Calculated properties

r2SCAN run on trigonal H2Np2STe (P-3m1, no. 164) finished: zz component of the S electric-field-gradient tensor in its principal axis system = 0.89 ×10²¹ V/m², asymmetry parameter η of the S EFG tensor = 0.00, S quadrupolar coupling magnitude = 1.49 MHz, highest S NQR frequency = 0.746 MHz
r2SCAN run on tetragonal CaIn7Pt2 (I4/mmm, no. 139) finished: zz component of the Ca electric-field-gradient tensor in its principal axis system = 0.67 ×10²¹ V/m², asymmetry parameter η of the Ca EFG tensor = 0.00, Ca quadrupolar coupling magnitude = 0.661 MHz, highest Ca NQR frequency = 0.142 MHz
r2SCAN run on V12Co3Ni (Pmmm) finished: zz component of the Ni electric-field-gradient tensor in its principal axis system = 0.19 ×10²¹ V/m², asymmetry parameter η of the Ni EFG tensor = 0.03, Ni quadrupolar coupling magnitude = 0.732 MHz, highest Ni NQR frequency = 0.366 MHz
r2SCAN run on tetragonal BaPt2S3 (P41212, no. 92) finished: zz component of the Ba electric-field-gradient tensor in its principal axis system = 4.86 ×10²¹ V/m², asymmetry parameter η of the Ba EFG tensor = 0.37, Ba quadrupolar coupling magnitude = 27.7 MHz, highest Ba NQR frequency = 14.2 MHz
r2SCAN run on CsCN7 (P212121) finished: zz component of the Cs electric-field-gradient tensor in its principal axis system = 6.99 ×10²¹ V/m², asymmetry parameter η of the Cs EFG tensor = 0.93, Cs quadrupolar coupling magnitude = 0.580 MHz, highest Cs NQR frequency = 0.113 MHz, zz component of the C electric-field-gradient tensor in its principal axis system = -1.26 ×10²¹ V/m², asymmetry parameter η of the C EFG tensor = 0.75
r²SCAN+rVV10 run on rhombohedral Ba3GdInS6 (R-3c, no. 167) finished: zz component of the Ba electric-field-gradient tensor in its principal axis system = 4.56 ×10²¹ V/m², asymmetry parameter η of the Ba EFG tensor = 0.04, Ba quadrupolar coupling magnitude = 26.0 MHz, highest Ba NQR frequency = 13.0 MHz, zz component of the Gd electric-field-gradient tensor in its principal axis system = -13.9 ×10²¹ V/m², asymmetry parameter η of the Gd EFG tensor = 0.00
r2SCAN run on Zn2PCl (I-42d) finished: zz component of the Cl electric-field-gradient tensor in its principal axis system = 0.108 ×10²¹ V/m², asymmetry parameter η of the Cl EFG tensor = 0.00, Cl quadrupolar coupling magnitude = 0.213 MHz, highest Cl NQR frequency = 0.106 MHz
r2SCAN run on cubic B3H12Sc (Fm-3c, no. 226) finished: zz component of the Sc electric-field-gradient tensor in its principal axis system = 0.00 ×10²¹ V/m², zz component of the B electric-field-gradient tensor in its principal axis system = 0.033 ×10²¹ V/m², asymmetry parameter η of the B EFG tensor = 0.00, B quadrupolar coupling magnitude = 0.032 MHz, highest B NQR frequency = 0.016 MHz, zz component of the H electric-field-gradient tensor in its principal axis system = 1.72 ×10²¹ V/m²
r2SCAN run on Pt8As (I4/mmm) finished: zz component of the As electric-field-gradient tensor in its principal axis system = -0.33 ×10²¹ V/m², asymmetry parameter η of the As EFG tensor = 0.00, As quadrupolar coupling magnitude = 2.49 MHz, highest As NQR frequency = 1.25 MHz
r2SCAN run on monoclinic GeNi8Pt2 (C2/m, no. 12) finished: zz component of the Ge electric-field-gradient tensor in its principal axis system = -1.19 ×10²¹ V/m², asymmetry parameter η of the Ge EFG tensor = 0.11, Ge quadrupolar coupling magnitude = 5.65 MHz, highest Ge NQR frequency = 0.940 MHz
r2SCAN run on monoclinic La5O12Tc2 (C2/m, no. 12) finished: zz component of the Tc electric-field-gradient tensor in its principal axis system = 11.6 ×10²¹ V/m², asymmetry parameter η of the Tc EFG tensor = 0.77, Tc quadrupolar coupling magnitude = 36.3 MHz, highest Tc NQR frequency = 5.75 MHz
r2SCAN run on tetragonal Al4Ir3PtY2 (P-4m2, no. 115) finished: zz component of the Y electric-field-gradient tensor in its principal axis system = 3.52 ×10²¹ V/m², asymmetry parameter η of the Y EFG tensor = 0.27
r²SCAN+rVV10 run on orthorhombic CsKS3 (Cmc21, no. 36) finished: zz component of the Cs electric-field-gradient tensor in its principal axis system = 4.08 ×10²¹ V/m², asymmetry parameter η of the Cs EFG tensor = 0.82, Cs quadrupolar coupling magnitude = 0.338 MHz, highest Cs NQR frequency = 0.067 MHz, zz component of the K electric-field-gradient tensor in its principal axis system = -0.55 ×10²¹ V/m², asymmetry parameter η of the K EFG tensor = 0.30
r2SCAN run on MnNiRhSn (I-4m2) finished: zz component of the Mn electric-field-gradient tensor in its principal axis system = -0.72 ×10²¹ V/m², asymmetry parameter η of the Mn EFG tensor = 0.00, Mn quadrupolar coupling magnitude = 5.72 MHz, highest Mn NQR frequency = 1.72 MHz, zz component of the Ni electric-field-gradient tensor in its principal axis system = -2.05 ×10²¹ V/m², asymmetry parameter η of the Ni EFG tensor = 0.00
r2SCAN run on cubic In3O12Sb5 (I-43m, no. 217) finished: zz component of the In electric-field-gradient tensor in its principal axis system = -11.6 ×10²¹ V/m², asymmetry parameter η of the In EFG tensor = 0.00, In quadrupolar coupling magnitude = 216 MHz, highest In NQR frequency = 36.1 MHz
r2SCAN run on HfFe4B4 (P42/nmc) finished: zz component of the Hf electric-field-gradient tensor in its principal axis system = -13.1 ×10²¹ V/m², asymmetry parameter η of the Hf EFG tensor = 0.05, Hf quadrupolar coupling magnitude = 1065 MHz, highest Hf NQR frequency = 228 MHz, zz component of the Fe electric-field-gradient tensor in its principal axis system = 3.23 ×10²¹ V/m², asymmetry parameter η of the Fe EFG tensor = 0.45